Computed values

first-order saddle point along the gas-phase abstraction path from ZrF$_{4}$ + SiCl$_{3}$ to ZrF$_{3}$ + SiCl$_{3}$F, doublet-state reaction
functional: ωB97X-D3(BJ)
distance between the Zr and F atoms of the bond being broken: 2.29 Å
Zr-F Mayer bond order (breaking bond): 0.26
interatomic distance R(Si-F) of the incipient bond: 1.74 Å
MBO of the forming Si–F bond: 0.77